Computed values

TiSiO4 (space group Cmmm) (+0.8% uniaxial strain along [100]) was studied in DFT-PBE, where its lowest Γ-point phonon frequency excluding acoustic modes (imaginary reported as negative) equals -75.91 1/cm. Within DFT-PBEsol, GaZr2 (space group I4/mcm) is found to have a lowest Γ-point phonon frequency excluding acoustic modes (imaginary reported as negative) of 84.28 1/cm. Zn3SeTe2 (space group C222) was studied in Stillinger-Weber (force field) (remark: doubtful: it relaxed to a cell whose proportions differ from the given one's by over 8%), where its lowest Γ-point phonon frequency excluding acoustic modes (imaginary reported as negative) equals 48.37 1/cm. Within DFT-PBE, GeSi3 (space group Pmn2_1) is found to have a lowest Γ-point phonon frequency excluding acoustic modes (imaginary reported as negative) of 98.73 1/cm. MoRuSi (space group F-43m) was studied in PET-OMat-S (machine-learned potential), where its lowest Γ-point phonon frequency excluding acoustic modes (imaginary reported as negative) equals 232.2 1/cm. Within DFT-PBE, orthorhombic tridymite (SiO2) (space group C2221) (-1.2% uniaxial strain along [100]) is found to have a lowest Γ-point phonon frequency excluding acoustic modes (imaginary reported as negative) of 50.08 1/cm, an average high-frequency dielectric constant of 2.208 and a n_avg (long-wavelength limit, mean over directions) of 1.486. Measurements on unstrained SiO2 (quartz, P3121) find a refractive index of 1.55 (rounded). Measurements on unstrained SiO2 (α-quartz, P3121) find an electronic permittivity of 2.4. Within SevenNet-0 (machine-learned potential), CuPbK2Cl6 (space group Fm-3m) is found to have a lowest Γ-point phonon frequency excluding acoustic modes (imaginary reported as negative) of -54.97 1/cm. YPtBi (space group F-43m) (-1% uniaxial strain along [111]) was studied in PET-MAD-S 1.6+D3(BJ) (machine-learned potential), where its lowest Γ-point phonon frequency excluding acoustic modes (imaginary reported as negative) equals 114.5 1/cm. NbMoN2 (space group P321) was studied in MACE-MPA-0 (machine-learned potential), where its lowest Γ-point phonon frequency excluding acoustic modes (imaginary reported as negative) equals -143.9 1/cm. zinc-blende InP (space group F-43m) (-1% uniaxial strain along [111]) was studied in PBE+D3(BJ), where its lowest Γ-point phonon frequency excluding acoustic modes (imaginary reported as negative) equals 300.6 1/cm. open-framework Si (Si24) was studied in Tersoff (force field), where its lowest Γ-point phonon frequency excluding acoustic modes (imaginary reported as negative) equals 60.58 1/cm. Within MACE-MPA-0 (machine-learned potential), InCuAu (space group P3m1) is found to have a lowest Γ-point phonon frequency excluding acoustic modes (imaginary reported as negative) of 48.66 1/cm.